First-principles data

Crystal, Case, Functional, Shortest bond length from B to the ligand's phenolic O [Å], Longest bond length from B to the ligand's phenolic O [Å], B–OH bond length [Å]
aqueous [B(C6H4O2)(OH)2]⁻, "tetrahedral, singlet, ligand bound by 2 phenolic O; ligand, in any protonation state: catecholate", B3LYP-D4/C-PCM with no outer waters, 1.516, 1.531, 1.448